Calculated properties

Compound & Symmetry & Theory & Density of states N(E) averaged over approximately EF ± 0.2 eV [states/eV per atom] \\
\hline
In4NAs3 & P3m1 & v2-sregTM & 0.084 \\